Calculated properties

| Crystal | Space group | System | Theory | Remark | Electron effective mass [m_0] |
|---|---|---|---|---|---|
| BaAl2HfO6 | R32, No. 155 | - | vdW-DF | - | 0.65 |
| Mg6ZnO7 | R-3m, No. 166 | (10-10) biaxial strain, ε = -2.25% | GGA-PBEsol | - | 0.45 |
| HfZrTiSiO8 | P2, No. 3 | - | LDA | - | 0.92 |
| Sr3Si2P4 | C2/c, No. 15 | - | PBEsol+D3 | - | 0.39 |
| ordered Sc0.75In0.25N | Cmmm, No. 65 | (001) biaxial strain, ε = +2.4% | WC | - | 0.28 |
| Na2TaNbO6 | R3 | - | vdW-DF-C09 | - | 0.63 |
| Ba2YTaF12 | C222, No. 21 | under uniaxial strain of +2% in the [010] direction | AM05 | doubtful | 7.39 |
| NaHTeO4 | P2_1/c, No. 14 | fixed NaHSeO4 cell | GGA-PBE | - | 0.55 |
| BaSrZr2O6 | Amm2, No. 38 | +2.4% axial strain along [001] at fixed cross-section | r²SCAN | - | 0.56 |
| B3NP2 | Imm2 | +3% biaxial strain in the (100) plane, other dimensions held | LDA | doubtful | 0.37 |
| ordered Rb0.5Li0.5F | C2/c, No. 15 | under uniaxial strain of +0.8% in the [100] direction | PBE+D3(BJ) | - | 0.54 |
| Sr2YInSe5 | Cmc21 | - | r²SCAN | - | 0.25 |